Q: What does phonons alone in r²SCAN, at 300 K give for Ge3Hf3ReW2 [Amm2, orthorhombic]?
A: The r2SCAN electron mean free path at 300 K is 1.4 nm.

Task: estimate the phonons alone in r²SCAN, at 300 K result for BeMgPd2 [P4/mmm, tetragonal].
Answer: r2SCAN electron mean free path at 300 K 24.0 nm